With ωB97X-D3(BJ), we obtain for Rh(acac) + SiHCl3 → RhH(SiCl3)(acac) (oxidative addition, gas phase) (acac: acetylacetonate) (remark: the bond is only partly broken in the product) a r(Si···H) in the product (cleaved bond) of 1.81 Å, a Mayer bond order (MBO) of the cleaved Si–H bond in the product of 0.39, a product Rh-Si bond length (bond formed by the reaction) of 2.15 Å, a Mayer bond order of the new Rh-Si bond in the product of 1.05, a product Rh-H bond length (bond formed by the reaction) of 1.60 Å and a Mayer bond order of the new Rh-H bond in the product of 0.58.